DFT results

crystal, symmetry, system, functional, calculated band-gap energy [eV], experiment
NiAs-type barium monoxide, #194, (10-10) plane strained biaxially by -2%, B3PW91, 4.16, unstrained BaO (Fm-3m): band gap 3.9 eV
GeSb2S4, #166, (0001) plane strained biaxially by -3%, mBEEF, 0.63, -